Calculated properties

a mean-field microkinetic model on optB88-vdW//rev-vdW-DF2 (worse than guessing on published processes) run on thermal ALD of Ni2Si on Ni-terminated δ-Ni2Si(100) (axes b < a < c) from Ni(PF3)4, then Si3H8, doses: 10 Pa for 2 s then 100 Pa for 10 s, with 5 s purges (remark: this model missed its lab check; growth from the precursor alone may be false; saturation is unsure, as dense layers rebuild the surface; unlimited, CVD-like growth from an endless supply of gas, off the film's composition; not yet steady) finished: net growth per cycle (GPC) of Ni at 100 °C = 1.4 atoms/nm², net growth per cycle (GPC) of Si at 100 °C = 2.9 atoms/nm², net growth per cycle (GPC) of Ni at 200 °C = 0.80 atoms/nm², net growth per cycle (GPC) of Si at 200 °C = 1.6 atoms/nm², net growth per cycle (GPC) of Ni at 300 °C = 0.72 atoms/nm², net growth per cycle (GPC) of Si at 300 °C = 1.4 atoms/nm²
a mean-field microkinetic model on optB88-vdW//rev-vdW-DF2 (worse than guessing on published processes) run on Ni(Me-amd)2/SiH2Cl2 thermal ALD of NiSi on Ni/Si-terminated NiSi(010) (b < a < c setting), doses: 10 Pa for 2 s then 100 Pa for 10 s, with 5 s purges, Me-amd: N,N'-dimethylacetamidinate (remark: this model missed its lab check; growth from the precursor alone may be false; the precursor already loosens a ligand as it lands; the model has no sink for the precursor's carbon, so any that stays limits growth; some by-products' volatility is assumed; saturation is unsure, as dense layers rebuild the surface; self-limited growth, with solid C favoured; the amount may depend on the film's assumed reach) finished: net growth per cycle (GPC) of Ni at 200 °C = 5.5 atoms/nm², net growth per cycle (GPC) of Si at 200 °C = 5.5 atoms/nm²
a mean-field microkinetic model on RPBE//rev-vdW-DF2 (worse than guessing on published processes) run on thermal ALD of Ni on Ni(111) using Ni(acac)2 and Zn(C2H5)2, doses: 10 Pa for 2 s then 100 Pa for 10 s, with 5 s purges, acac: acetylacetonate (remark: this model missed its lab check; the model has no sink for the precursor's carbon, so any that stays limits growth; no growth of Ni, with solid C favoured; that may be false, as this functional puts deposition too far uphill) finished: net growth per cycle (GPC) of Ni at 100 °C = 0.00 atoms/nm², net growth per cycle (GPC) of Ni at 200 °C = 0.00 atoms/nm², net growth per cycle (GPC) of Ni at 300 °C = 0.00 atoms/nm², net growth per cycle (GPC) of Ni at 400 °C = 0.00 atoms/nm²